First-principles data

| Compound | Symmetry | Case | Theory | Remark | Result |
|---|---|---|---|---|---|
| triclinic Sn2Si5C6Ge | P1, no. 1 | neutral Ge interstitial (Ge_i), 28-atom supercell, elemental reference states | PBEsol | - | formation energy 5.35 eV |
| orthorhombic RhPt2ZnO6 | Cmmm, no. 65 | Pt-site Au (Au_Pt), site fraction 1/6 | r2SCAN | doubtful: two programs disagree under PBEsol | substitution energy 2.24 eV |
| Au5Al2 | P-1 | Sn substituting for Al, 1 in 8 | r2SCAN | doubtful: it includes the strain energy of another functional's geometry | substitution energy 0.79 eV |
| rhombohedral Ta3C2 | R-3c, no. 167 | - | r2SCAN | - | volume 12.8 Å³/atom |
| ZrNbO4F | P2221 | La substituting for Zr, 1 in 4 | PBEsol | doubtful | net spin moment of the cell 0.492 μB; largest spin moment on one atom 0.056 μB |
| Ti2TaNbC2 | P3m1 | - | r2SCAN | - | density of states within about 0.4 eV of the Fermi level 0.664 states/eV per atom |
| Cs2TiF6 | Fm-3m | (110) surface, 12.7 Å film | HISS+SOC | doubtful: it includes the strain energy of another functional's geometry | surface energy 0.12 J/m2 |
| hexagonal BaFe2Al9 | P6/mmm, no. 191 | - | SG4 | - | density of states within about 0.4 eV of the Fermi level 0.591 states/eV per atom |
| Ga2Al2TeSeS2 | Pm | - | M06-SX | - | calculated band gap 1.92 eV |
| orthorhombic LaY5Sn3N2 | Imm2, no. 44 | - | SevenNet-0 (machine-learned potential) | - | bulk modulus 65 GPa |
| (010) monoclinic Mg2PdAu6 surface | C2/m, no. 12 | 7.9 Å thick film | PBEsol | doubtful | density of states within about 0.2 eV of the Fermi level 0.350 states/eV per atom |
| tetragonal FeCo5Pt6 | P4/mmm, no. 123 | - | PBEsol | - | lattice constant a 2.660 Å; lattice constant c 22.07 Å |
| tetragonal TaGa2Al | I4/mmm, no. 139 | - | r2SCAN | - | volume 15.5 Å³/atom |
| Ir3Ni | Fmmm | - | r2SCAN | - | lattice constant a 5.321 Å; lattice constant b 5.323 Å; lattice constant c 7.598 Å; density 19.61 g/cm³; mean distance to the nearest neighbour 2.660 Å; mean distance from Ni to its 12 nearest neighbours 2.669 Å |
| (100) tetragonal SrPdZnGa2 surface | I-4m2, no. 119 | 6.6 Å thick film | HSE06 | - | density of states within about 0.2 eV of the Fermi level 0.253 states/eV per atom |
| (010) monoclinic CsAsH surface | C2/m, no. 12 | 5.6 Å thick film | LDA | - | electron affinity 1.22 eV |
| tetragonal Y5RhPd4 | P4/mmm, no. 123 | - | PET-OMAD-S (machine-learned potential) | - | volume 20.5 Å³/atom |
| Zr3GeO | Cmcm | (100) surface, 7.0 Å film | r2SCAN | - | mean distance to the nearest neighbour 2.322 Å; distance between the film's outermost nuclei 5.633 Å; shortest distance between two atoms 2.182 Å |
| hexagonal Ni3GaTe2 | P63/mmc, no. 194 | 2D sheet, 1L nanosheet | r²SCAN+rVV10 | - | work function 4.37 eV |
| rhombohedral Co3Te4 | R-3m, no. 166 | neutral Co interstitial (Co_i), supercell of 28 atoms | SOGGA | - | density of states within about 0.4 eV of the Fermi level 0.934 states/eV per atom; spin polarisation near the Fermi level -29.65 %; net spin moment of the cell 7.124 μB; largest spin moment on one atom 0.936 μB |
| Pt5AgSi | P4/mmm | As substituting for Si, 1 in 4 | r2SCAN | - | lattice constant a 3.928 Å; lattice constant c 7.152 Å; mean distance from the doped site to its 8 nearest neighbours 2.498 Å; change in volume per atom 0.895 % |
| monoclinic CuAsF5 | C2/c, no. 15 | 2D sheet, 2L | HSEsol | not the ground state | net magnetic moment 0.14 μB/atom |
| orthorhombic SrRuO3 | C2221, no. 20 | neutral missing Sr atom (v_Sr) (10-fold site), 40-atom supercell, elemental reference states | PBEsol | - | formation energy 5.58 eV |
| Co2Pd3Pt5Cu6 | P1 | - | r2SCAN | - | volume 13.4 Å³/atom |
| Ti3Mo3Ge2Si | P-62m | - | PBEsol | - | formation energy -0.57 eV/atom |
| tetragonal Co4PdSe8 | I-4m2, no. 119 | neutral missing Co atom (v_Co), supercell of 26 atoms | PBEsol | - | density of states within about 0.4 eV of the Fermi level 0.578 states/eV per atom |
| monoclinic AlIn2N2Sb | Cm, no. 8 | - | r2SCAN | - | elastic Debye temperature 321.3 K |
| TiMoSTe3 | P3m1 | - | r²SCAN+rVV10 | - | lattice constant a 3.543 Å; lattice constant c 13.62 Å |
| RbAg2PS2Se2 | C2 | - | HSE06 | - | calculated widest gap near the Fermi level 1.897 eV; calculated gap between filled and empty levels 1.897 eV |
| orthorhombic Ba2As | Pnma, no. 62 | As-site Ge (Ge_As), site fraction 1/8 | HISS | - | density of states within about 0.4 eV of the Fermi level 0.583 states/eV per atom |
| MgPb2Sn2S5 | R3m | - | LDA | - | calculated band gap 0.00 eV |
| cubic Hf2RuRh | Fm-3m, no. 225 | neutral H interstitial defect (H_i), supercell of 32 atoms | HSE12s | - | density of states within about 0.4 eV of the Fermi level 0.585 states/eV per atom |